Simulation summary

Formula & Symmetry & Method & Resistivity at 300 K of a square wire 8 nm wide in r2SCAN [μΩ cm] \\
\hline
LiCo$_2$Si & Fm$\bar{3}$m & r2SCAN & 13.0 \\